First-principles data

Compound & Symmetry & System & Theory & Remark & Result \\
\hline
trigonal Sc$_{2}$Au$_{3}$Zn & P$\bar{3}$m1, No. 164 & - & rev-vdW-DF2 & - & density of states within about 0.2 eV of the Fermi level 0.574 states/eV per atom \\
tetragonal Au$_{4}$CuSi & P4/mmm, No. 123 & - & r2SCAN+SOC & - & density of states within about 0.2 eV of the Fermi level 0.359 states/eV per atom \\
orthorhombic TaMo$_{5}$ & Cmmm, No. 65 & - & MS1 & - & density of states within about 0.2 eV of the Fermi level 0.488 states/eV per atom \\
rhombohedral SrPtZn$_{2}$ & R3m, No. 160 & - & DFT (LDA) & - & density of states within about 0.2 eV of the Fermi level 0.476 states/eV per atom; mean Fermi velocity 6.092 10⁵ m/s \\
anti-CdI2-type Ti$_{2}$O & P$\bar{3}$m1, No. 164 & +1% uniaxial strain parallel to [1$\bar{1}$00] & OFR2 & - & density of states within about 0.2 eV of the Fermi level 0.340 states/eV per atom; mean Fermi velocity 4.044 10⁵ m/s; energy relative to the unstrained cell 1.410 meV/atom; uniaxial stress, positive in tension 2.866 GPa \\
orthorhombic Pt$_{5}$Al & Cmmm, No. 65 & - & r2SCAN+rVV10 & - & density of states within about 0.2 eV of the Fermi level 0.773 states/eV per atom \\
tetragonal Lu$_{2}$ZrIn & P4/mmm, No. 123 & with the lattice vectors of Sc$_{2}$ZrIn & LDA (VWN) & - & density of states within about 0.2 eV of the Fermi level 0.970 states/eV per atom \\
monoclinic Ti$_{2}$Pt$_{3}$ & C2/m, No. 12 & - & DFT-r2SCAN & - & density of states within about 0.2 eV of the Fermi level 0.806 states/eV per atom \\
orthorhombic WMoRu$_{5}$Cu & Amm2, No. 38 & - & DFT-PBEsol & - & density of states within about 0.2 eV of the Fermi level 0.795 states/eV per atom; shear modulus (Hill average) 153.8 GPa; Young's modulus (Hill average) 396.7 GPa; Poisson's ratio (Hill average) 0.289; longitudinal speed of sound in a polycrystal 6.332 km/s; transverse speed of sound in a polycrystal 3.446 km/s \\
cubic CaMgAgY & F$\bar{4}$3m, No. 216 & - & DFT-PBEsol & - & density of states within about 0.2 eV of the Fermi level 0.740 states/eV per atom; mean Fermi velocity 3.987 10⁵ m/s \\
AuPt3 & Pmmm & on the lattice of RhPt3 & DFT-PBEsol & - & density of states within about 0.2 eV of the Fermi level 1.282 states/eV per atom; mean Fermi velocity 3.509 10⁵ m/s; Drude plasma energy (mean over directions) 6.792 eV; resistivity times mean free path, ρλ (mean over directions) 5.502 10⁻¹⁶ Ω m² \\
tetragonal Ag$_{2}$HfZn$_{3}$ & P4/mmm, No. 123 & - & optB86b-vdW & - & density of states within about 0.2 eV of the Fermi level 0.407 states/eV per atom \\
tetragonal Mo$_{3}$Ru & P4/mmm, No. 123 & with the lattice vectors of Ta$_{3}$Ru & DFT-r2SCAN & - & density of states within about 0.2 eV of the Fermi level 1.253 states/eV per atom; mean Fermi velocity 3.237 10⁵ m/s; Drude plasma energy (mean over directions) 6.023 eV; Drude plasma energy (in the basal plane) 6.329 eV; Drude plasma energy (along c) 5.361 eV; resistivity times mean free path, ρλ (mean over directions) 5.863 10⁻¹⁶ Ω m² \\
rhombohedral VRuCoSi$_{3}$ & R3m, No. 160 & (0001) plane strained biaxially by +2% & HISS & - & density of states within about 0.2 eV of the Fermi level 0.338 states/eV per atom; energy relative to the unstrained cell 11.67 meV/atom; mean in-plane stress, positive in tension 6.706 GPa \\
BaY3Pd & Pm-3m & - & AM05 & doubtful & density of states within about 0.2 eV of the Fermi level 1.436 states/eV per atom \\
cubic ReGe & P2$_{1}$3, No. 198 & with the lattice vectors of ReSi & DFT (LDA) & - & density of states within about 0.2 eV of the Fermi level 0.636 states/eV per atom \\
orthorhombic ordered W$_{0.5}$Mo$_{0.5}$Pt & Pmm2, No. 25 & - & sX-LDA & - & density of states within about 0.2 eV of the Fermi level 0.511 states/eV per atom; mean Fermi velocity 5.514 10⁵ m/s \\
AuCd-type MoPt & - & - & r2SCAN+SOC & - & density of states within about 0.2 eV of the Fermi level 0.672 states/eV per atom; mean Fermi velocity 3.778 10⁵ m/s \\
Hf2NbTe2 & I4/mmm & - & rVV10 & - & density of states within about 0.2 eV of the Fermi level 0.491 states/eV per atom \\
rhombohedral VSe$_{2}$ & R$\bar{3}$m, No. 166 & with the lattice vectors of TaSe$_{2}$ & HSE06+D3(BJ) & - & density of states within about 0.2 eV of the Fermi level 0.174 states/eV per atom; spin polarisation near the Fermi level 77.19 %; largest spin moment on one atom 1.300 μB \\
tetragonal Nb$_{3}$CrMo$_{4}$ & P4/mmm, No. 123 & - & rMS-RPBEl & - & density of states within about 0.2 eV of the Fermi level 0.541 states/eV per atom \\
monoclinic HfMoGe$_{4}$ & C2/m, No. 12 & with the lattice vectors of NbMoGe$_{4}$ & r2SCAN-L & - & density of states within about 0.2 eV of the Fermi level 0.305 states/eV per atom \\
tetragonal YPdAlSi$_{2}$ & I$\bar{4}$m2, No. 119 & - & DFT-PBEsol & - & density of states within about 0.2 eV of the Fermi level 0.324 states/eV per atom; shear modulus (Hill average) 51.12 GPa; Young's modulus (Hill average) 134.9 GPa; elastic constant C11 196.6 GPa; elastic constant C12 70.46 GPa; elastic constant C13 96.92 GPa \\
rhombohedral Na$_{2}$CoO$_{2}$ & R$\bar{3}$m, No. 166 & - & DFT-r2SCAN & doubtful: two programs disagree under PBEsol & density of states within about 0.2 eV of the Fermi level 0.604 states/eV per atom; spin polarisation near the Fermi level -85.36 % \\
orthorhombic NbWSbP & Imm2, No. 44 & - & DFT (LDA) & - & density of states within about 0.2 eV of the Fermi level 0.422 states/eV per atom; mean Fermi velocity 4.675 10⁵ m/s \\
hexagonal WCoGe & P6$_{3}$mc, No. 186 & - & SOGGA11 & - & density of states within about 0.2 eV of the Fermi level 0.830 states/eV per atom \\
orthorhombic RhIn$_{2}$ & Cmc2$_{1}$, No. 36 & +3% uniaxial strain parallel to [001] & DFT-r2SCAN & - & density of states within about 0.2 eV of the Fermi level 0.379 states/eV per atom; energy relative to the unstrained cell 3.456 meV/atom; uniaxial stress, positive in tension 1.709 GPa \\
tetragonal Au$_{2}$Cu$_{3}$ & I4/mmm, No. 139 & under an applied pressure of 3 GPa & PBEsol+SOC & - & density of states within about 0.2 eV of the Fermi level 0.295 states/eV per atom \\
Al3W2V & P4/mmm & - & DFT-HSE06 & doubtful: the cell isn't fully relaxed & density of states within about 0.2 eV of the Fermi level 0.783 states/eV per atom \\
hexagonal BaAu & P6$_{3}$/mmc, No. 194 & with the lattice vectors of BaIr & WC & - & density of states within about 0.2 eV of the Fermi level 0.795 states/eV per atom; mean Fermi velocity 4.133 10⁵ m/s \\
NbTiN2 & Pmc21 & on the lattice of NbMoN2 & AM05 & - & density of states within about 0.2 eV of the Fermi level 0.618 states/eV per atom \\
tetragonal FeBi$_{2}$ & I4/mcm, No. 140 & - & LDA (VWN) & - & density of states within about 0.2 eV of the Fermi level 1.007 states/eV per atom; spin polarisation near the Fermi level -59.77 %; largest spin moment on one atom 2.347 μB \\